r2SCAN meta-GGA run on tetragonal Co4LaB4 [P42/n, tetragonal], (100) face, top layer half a layer of La, then Co finished: direction-averaged surface stress (tensile positive) = 1.1 N/m
r2SCAN+rVV10 run on monoclinic Bi4HfScCa2 [P2/m, monoclinic], (100) face, top layer half a layer of CaSc, then Bi finished: direction-averaged surface stress (tensile positive) = 0.0 N/m
r2SCAN meta-GGA run on tetragonal Ti2Cu2Nd2Ba2O11 [P4/mmm, tetragonal], (101) face, top layer half a layer of Nd, then CuO2 (remark: 4f levels left out) finished: direction-averaged surface stress (tensile positive) = 1.5 N/m
r2SCAN meta-GGA run on gamma′-PtFe3N, (111) face, top layer half a layer of N, then Fe3Pt finished: direction-averaged surface stress (tensile positive) = 2.3 N/m